When Li3Cd2In3 [R3m] is calculated with r2SCAN+rVV10, the density is 6.07 g/cm^3, the E_compound − E_competing phases is 60 meV per atom, the atomization energy per atom is 2.16 eV/atom and the total density of states (TDOS) at EF is 0.24 per eV per atom.

We ran r²SCAN on niobium gallium carbide (Nb₃GaC) [Cmcm] and found that its density is 8.04 g/cm^3, its E_compound − E_competing phases is -26 meV per atom, its atomization energy per atom is 6.52 eV/atom and its total density of states (TDOS) at EF is 0.45 per eV per atom.

We ran r²SCAN on intermetallic YPt₂Al₂ [P4/nmm] and found that its density is 9.72 g/cm^3, its E_compound − E_competing phases is 8 meV per atom and its total density of states (TDOS) at EF is 0.61 per eV per atom.

We ran r²SCAN on copper tantalum oxide (CuTaO₃) [R3̄c] and found that its density is 8.83 g/cm^3, its E_compound − E_competing phases is 84 meV per atom and its atomization energy per atom is 6.31 eV/atom.

We ran r²SCAN on lithium cerium nitride (Li₂CeN₂) [P3̄m1] and found that its density is 5.02 g/cm^3, its E_compound − E_competing phases is -145 meV per atom and its atomization energy per atom is 4.46 eV/atom.

We ran r²SCAN on dicesium chromate [Pnma] and found that its density is 4.25 g/cm^3, its E_compound − E_competing phases is -203 meV per atom and its atomization energy per atom is 4.48 eV/atom. When it is measured, the density is 4.237 g/cm³ (orthorhombic, 298 K).

When strontium palladium germanide (SrPd₅Ge₂) [Immm] is calculated with r²SCAN, the density is 8.87 g/cm^3, the E_compound − E_competing phases is 4 meV per atom, the atomization energy per atom is 4.38 eV/atom and the total density of states (TDOS) at EF is 0.41 per eV per atom.

When calcium magnesium tin arsenide (CaMgSn₂As₄) [I4̄] is calculated with r2SCAN+rVV10, the density is 4.25 g/cm^3, the E_compound − E_competing phases is 117 meV per atom and the atomization energy per atom is 3.36 eV/atom.

When perovskite calcium hafnium oxide is calculated with r²SCAN, the density is 6.98 g/cm^3, the E_compound − E_competing phases is -38 meV per atom and the atomization energy per atom is 7.05 eV/atom.

When ordered Hf₀.₅Ti₀.₅N [P6₃/mmc] is calculated with r²SCAN, the density is 9.88 g/cm^3, the E_compound − E_competing phases is 51 meV per atom, the atomization energy per atom is 7.03 eV/atom and the total density of states (TDOS) at EF is 0.03 per eV per atom.

We ran r2SCAN+rVV10 on barium yttrium selenide (BaY₂Se₄) [Pnma] and found that its density is 5.21 g/cm^3, its E_compound − E_competing phases is -73 meV per atom and its atomization energy per atom is 5.43 eV/atom. Experiment gives it a density of 5.17 g/cm³ (CaFe2O4 type, X-ray).

We ran r2SCAN+D4 on ordered Bi₂Te₁.₅Se₁.₅ [R3m] and found that its density is 7.49 g/cm^3 and its E_compound − E_competing phases is 1 meV per atom.

When magnesium vanadium nitride (Mg₂VN₃) [Cmc2₁] is calculated with r²SCAN, the density is 3.27 g/cm^3, the E_compound − E_competing phases is -116 meV per atom and the atomization energy per atom is 4.90 eV/atom.

We ran r2SCAN+U on niobium vanadium oxide (NbV₂O₆) [P1] and found that its density is 4.69 g/cm^3 and its E_compound − E_competing phases is 69 meV per atom.

When Sn5Te6 [C2/m] is calculated with r²SCAN, the density is 6.22 g/cm^3, the E_compound − E_competing phases is 11 meV per atom, the atomization energy per atom is 2.95 eV/atom and the total density of states (TDOS) at EF is 0.45 per eV per atom.

When α-silver orthovanadate is calculated with r2SCAN+rVV10, the density is 6.46 g/cm^3, the E_compound − E_competing phases is -38 meV per atom and the atomization energy per atom is 4.50 eV/atom.

We ran r²SCAN on cubic double perovskite Ba₂CaOsO₆ and found that its density is 6.82 g/cm^3, its E_compound − E_competing phases is -63 meV per atom, its atomization energy per atom is 5.67 eV/atom and its total density of states (TDOS) at EF is 0.52 per eV per atom.

We ran r²SCAN on intermetallic Fe₅Pt₄ [I4/mmm] and found that its density is 14.19 g/cm^3, its E_compound − E_competing phases is 61 meV per atom, its atomization energy per atom is 5.35 eV/atom and its total density of states (TDOS) at EF is 0.59 per eV per atom.

When intermetallic Fe₄Pt₅ [I4/mmm] is calculated with r²SCAN, the density is 15.57 g/cm^3, the E_compound − E_competing phases is 82 meV per atom, the atomization energy per atom is 5.46 eV/atom and the total density of states (TDOS) at EF is 0.76 per eV per atom.

When BaAgIn4 [Cmcm] is calculated with PBEsol, the density is 7.44 g/cm^3, the E_compound − E_competing phases is 20 meV per atom and the total density of states (TDOS) at EF is 0.34 per eV per atom.

When lutetium molybdenum oxide (LuMoO₄) [P2/c] (ISPIN = 1) is calculated with r2SCANh, the density is 8.00 g/cm^3.

We ran r2SCAN+rVV10 on terbium cobalt telluride (Tb₆CoTe₂) [Pmc2₁] (ISPIN = 1) and found that its density is 8.96 g/cm^3 and its total density of states (TDOS) at EF is 1.001 per eV per atom.

We ran r²SCAN on BiGaTeO₆ [P3̄1c] and found that its density is 7.21 g/cm^3, its E_compound − E_competing phases is -19 meV per atom and its atomization energy per atom is 4.20 eV/atom.

We ran r²SCAN on intermetallic Fe₃Co₄Ga [P4/mmm] and found that its density is 8.59 g/cm^3, its E_compound − E_competing phases is 0 meV per atom, its atomization energy per atom is 4.70 eV/atom and its total density of states (TDOS) at EF is 0.17 per eV per atom.